Computed values

* tetragonal CuNaS (No. 129), (001) in-plane biaxial strain of +3%, no out-of-plane cell relaxation: PBEsol mean distance to the nearest neighbour 2.599 Å, shortest distance from S to its first shell of neighbours 2.429 Å, longest distance from S to its first shell of neighbours 2.429 Å
* ZnPbSe2, two-dimensional structure, both in-plane lattice constants changed by +4.5%: PBE mean distance to the nearest neighbour 2.673 Å, height between the outermost atoms 4.828 Å, shortest distance from Se to its first shell of neighbours 2.491 Å, longest distance from Se to its first shell of neighbours 2.855 Å
* layered LiTiO2 (R-3m), on the lattice of LiMoO2: PBEsol mean distance to the nearest neighbour 2.050 Å, mean distance from the Ti site to its 6 nearest neighbours 2.023 Å
* tetragonal Mn2PdPt (No. 99): PBE (remark: not the ground state; doubtful) mean distance to the nearest neighbour 2.609 Å, lattice constant c 7.071 Å
* hexagonal lithium antimonide (No. 194), constrained to the Li3Bi lattice: PBEsol mean distance to the nearest neighbour 2.742 Å, mean distance from the Sb site to its 11 nearest neighbours 2.934 Å
* monoclinic MnCdTe2 (No. 8), [100], [010] shear strain component = +1.5%: PBEsol mean distance to the nearest neighbour 2.704 Å, shortest distance from Cd to its first shell of neighbours 2.790 Å, longest distance from Cd to its first shell of neighbours 2.812 Å
* CdZnSn2O6 (R3), +3% biaxial strain in the (10-10) plane, other dimensions held: PBEsol mean distance to the nearest neighbour 2.083 Å, shortest distance from Sn to its first shell of neighbours 2.055 Å, longest distance from Sn to its first shell of neighbours 2.186 Å
* cubic BiCuK2Br6 (No. 225), constrained to the K2CuBiI6 lattice: PBE mean distance to the nearest neighbour 3.201 Å, mean distance from the Br site to its 2 nearest neighbours 2.969 Å
* rhombohedral PdCo (No. 166), [0001] axis strained by +2.25%, remaining dimensions unchanged: PBE mean distance to the nearest neighbour 2.680 Å, shortest distance from Co to its first shell of neighbours 2.680 Å, longest distance from Co to its first shell of neighbours 2.687 Å
* tetragonal Zr2BiNaO6 (No. 99), constrained to the NaBiTi2O6 lattice: PBE mean distance to the nearest neighbour 2.045 Å, mean distance from the Zr site to its first shell of neighbours 1.930 Å
* monoclinic NiCoSi2 (No. 4), [100] axis strained by -3%, remaining dimensions unchanged: PBEsol mean distance to the nearest neighbour 2.290 Å, shortest distance from Ni to its first shell of neighbours 2.294 Å, longest distance from Ni to its first shell of neighbours 2.723 Å
* GeBiSbTe4 (C2/m), +2% biaxial strain in the (001) plane, other dimensions held: PBE mean distance to the nearest neighbour 2.989 Å, shortest distance from Bi to its first shell of neighbours 3.102 Å, longest distance from Bi to its first shell of neighbours 3.451 Å
* tetragonal Hg2LiSi2 (No. 127), constrained to the LiRh2Si2 lattice: r²SCAN mean distance to the nearest neighbour 2.415 Å, mean distance from the Hg site to its 13 nearest neighbours 2.745 Å
* trigonal HgCdTe2 (No. 156), [11-20], [1-100] shear strain component = +5.4%: PBE mean distance to the nearest neighbour 2.863 Å, shortest distance from Hg to its first shell of neighbours 2.864 Å, longest distance from Hg to its first shell of neighbours 2.894 Å
* orthorhombic Bi2Cu3Au3 (No. 38), constrained to the Au3Cu3Sn2 lattice: LDA mean distance to the nearest neighbour 2.603 Å, mean distance from the Bi site to its 12 nearest neighbours 2.906 Å
* rhombohedral WTiLi2F12 (No. 166), (0001) in-plane biaxial strain of +3%, no out-of-plane cell relaxation: PBE+D3(BJ) mean distance to the nearest neighbour 1.863 Å, shortest distance from F to its first shell of neighbours 1.857 Å, longest distance from F to its first shell of neighbours 1.896 Å
* orthorhombic Ni4Pd2PtFe (No. 25), (010) in-plane biaxial strain of +1%, no out-of-plane cell relaxation: PBEsol mean distance to the nearest neighbour 2.521 Å, shortest distance from Pt to its first shell of neighbours 2.624 Å, longest distance from Pt to its first shell of neighbours 2.749 Å
* 2H-SnS2 (P-3m1), +3% shear strain between [11-20] and [1-100]: PBE+D3(BJ) mean distance to the nearest neighbour 2.562 Å, shortest distance from S to its first shell of neighbours 2.562 Å, longest distance from S to its first shell of neighbours 2.603 Å
* hexagonal Be3BaO4 (No. 190), constrained to the SrBe3O4 lattice: PBE mean distance to the nearest neighbour 1.706 Å, mean distance from the Ba site to its 17 nearest neighbours 2.875 Å
* cubic NiIrLu2 (No. 225), constrained to the Dy2IrNi lattice: PBEsol mean distance to the nearest neighbour 2.890 Å, mean distance from the Lu site to its 8 nearest neighbours 2.890 Å
* Ga5AlN4As2 (P3m1), +1.5% shear strain between [0001] and [1-100]: PBEsol mean distance to the nearest neighbour 2.020 Å, shortest distance from As to its first shell of neighbours 2.330 Å, longest distance from As to its first shell of neighbours 2.491 Å
* monoclinic Si6C5Ge (No. 8), (001) in-plane biaxial strain of +1%, no out-of-plane cell relaxation: PBE mean distance to the nearest neighbour 1.945 Å, shortest distance from C to its first shell of neighbours 1.870 Å, longest distance from C to its first shell of neighbours 2.049 Å
* α-MoB2 (P6/mmm), -3% biaxial strain in the (0001) plane, other dimensions held: PBEsol mean distance to the nearest neighbour 1.911 Å, shortest distance from B to its first shell of neighbours 1.689 Å, longest distance from B to its first shell of neighbours 1.689 Å
* K3NaSe2O8 (P-3m1), on the lattice of K3NaS2O8: r²SCAN mean distance to the nearest neighbour 1.886 Å, mean distance from the Se site to its 4 nearest neighbours 1.640 Å